beta-SiC, Li_i, [defect] = 1×10²⁰ cm⁻³, q = +1, ignoring scattering from mobile carriers
functional: r²SCAN + T-matrix and Boltzmann transport
remark: this method missed its lab check on dopants that give free carriers; the defect's scattering is probably a little low; may not be converged in the phonon mesh
relative decrease in lattice thermal conductivity κ_L at 300 K: 22 %
excess thermal resistivity at 300 K: 0.55 m K/kW

wurtzite GaN (P63mc), interstitial B, charge +3, no free-carrier scattering, 1e20 defects/cm³, averaged over directions
functional: PBEsol (partly with r²SCAN force constants) + T-matrix and Boltzmann transport
remark: the same calculation in r2SCAN missed its lab check on dopants that give free carriers; the defect's scattering is probably a little low; from a small supercell, whose images affect the defect strongly; rough, as an atom is too loosely held to be harmonic; the force constants are rough
relative decrease in lattice thermal conductivity κ_L at 300 K: 80 %
excess thermal resistivity at 300 K: 18 m K/kW